Simulation summary

We ran r²SCAN on oxygen vacancy with incorporated fluorine near the interface between amorphous Al2O3 and the amorphous InGaZnO4 beneath it (2.5 Å into the amorphous InGaZnO4 from interface 2) (remark: one site in one model; includes a wider rearrangement of the stack; not checked against measurements) and found that its binding energy of F relative to interstitial F at 6.3 Å into the amorphous InGaZnO4, positive for bound, EF at the a-InGaZnO4 CBM is 1.46 eV.